First-principles data

r²SCAN gives Ag₂IrO₅ in C2/c, no. 15 an Ag 4d electron count per atom (filled states) of 9.5, an occupied Ag 4d band centre relative to E_F of -3.18 eV, an Ir 5d electron count per atom (filled states) of 6.1, an occupied Ir 5d band centre relative to E_F of -5.21 eV, an O 2p electron count per atom (filled states) of 4.8 and an occupied O 2p band centre relative to E_F of -3.79 eV. r²SCAN gives SrCu₂Ga₂Al in Cmcm, no. 63 an Al 3p electron count per atom (filled states) of 2.6 and an occupied Al 3p band centre relative to E_F of -3.57 eV. r2SCAN+rVV10 gives Y8SnSb5 in I-4 a Sb 5s electron count per atom (filled states) of 1.5, an occupied Sb 5s band centre relative to E_F of -9.90 eV, a Sb 5p electron count per atom (filled states) of 3.8 and an occupied Sb 5p band centre relative to E_F of -3.12 eV. r²SCAN gives SrAu₂Al₂ in I4/mmm, no. 139 an Au 5d electron count per atom (filled states) of 9.6, an occupied Au 5d band centre relative to E_F of -5.37 eV, an Al 3p electron count per atom (filled states) of 2.4 and an occupied Al 3p band centre relative to E_F of -3.32 eV. r²SCAN gives InTa(PO₄)₂(SO₄) in Cc, no. 9 an In 5s electron count per atom (filled states) of 0.5, an indium 5s band centre (filled states only, valence band top at zero) of -7.01 eV, an In 5p electron count per atom (filled states) of 0.8, an indium 5p band centre (filled states only, valence band top at zero) of -5.22 eV, a Ta 5d electron count per atom (filled states) of 2.4 and a tantalum 5d band centre (filled states only, valence band top at zero) of -4.99 eV. r²SCAN gives Mg₂CdZnO₄ in I4̄2m, no. 121 a Cd 4d electron count per atom (filled states) of 9.9, a cadmium 4d band centre (filled states only, valence band top at zero) of -6.51 eV, a Zn 3d electron count per atom (filled states) of 9.9, a zinc 3d band centre (filled states only, valence band top at zero) of -4.06 eV, an O 2p electron count per atom (filled states) of 5.4 and an oxygen 2p band centre (filled states only, valence band top at zero) of -1.96 eV. r2SCAN+rVV10 gives Ni₂PtTe₆ in C2/m, no. 12 a Te 5p electron count per atom (filled states) of 4.2 and an occupied Te 5p band centre relative to E_F of -3.71 eV. r2SCAN+U predicts that La₂Np₂O₉ in P1̄, no. 2 has a La 5d electron count per atom (filled states) of 1.0, a lanthanum 5d band centre (filled states only, valence band top at zero) of -2.55 eV, a La 4f electron count per atom (filled states) of 0.2, a lanthanum 4f band centre (filled states only, valence band top at zero) of -1.56 eV, a Np 6d electron count per atom (filled states) of 1.6 and a neptunium 6d band centre (filled states only, valence band top at zero) of -3.23 eV.